DFT results

When Ti3AuN (Pm-3m) is calculated with r2SCAN, the net spin moment is 0.2 Bohr magnetons per atom.
We ran r2SCAN on LaN2 (C2/c) and found that its net spin moment is 0.0 Bohr magnetons per atom.
We ran r²SCANh on CdCu2GeTe3S (Cm) and found that its net spin moment is 0.0 Bohr magnetons per atom.
When Fe3Pd8 (C2/m) is calculated with r2SCAN, the net spin moment is 1.1 Bohr magnetons per atom.